DFT results

formula & space group & experiment & functional & ΔE$_{f}$ [eV per atom] \\
\hline
BaCsCl$_{3}$ & Cmcm, no. 63 & - & r2SCAN+rVV10 & -2.7 \\
Fe$_{2}$LiNaO$_{4}$ & P4$_{1}$22, no. 91 & - & r2SCAN+U & -1.8 \\
MnU2O6 & C2/m & - & r2SCAN+U & -3.2 \\
BeCs$_{4}$P$_{2}$ & C2/m, no. 12 & - & r2SCAN+rVV10 & -0.5 \\
AgSbSeS & P$\bar{1}$, no. 2 & - & r2SCAN+rVV10 & -0.2 \\
half-Heusler NaMgP & F-43m & - & DFT (r2SCAN) & -0.7 \\
florenskyite (FeTiP) & - & - & DFT-PBEsol & -1.2 \\
CaO$_{2}$ & Pna2$_{1}$, no. 33 & CaO2 (I4/mmm): formation enthalpy = -157.5 kcal/mol & DFT (r2SCAN) & -2.2 \\